Computed values

gas-phase dissociation BMe(OMe)2 → BMe(OMe) + OCH3 | PBE0-D3(BJ)//ωB97X-D3(BJ) (remark: not checked against measurements) | dissociation energy at 0 K 5.48 eV
the product complex of the gas-phase ligand exchange WCl5 + Si2H6 → WHCl4 + SiH3SiH2Cl, doublet | PW6B95-D3(BJ)//ωB97X-D3(BJ) (remark: not checked against measurements; strong spin-orbit coupling is left out) | enthalpy relative to the separated reactants at 298 K -25.0 kJ mol⁻¹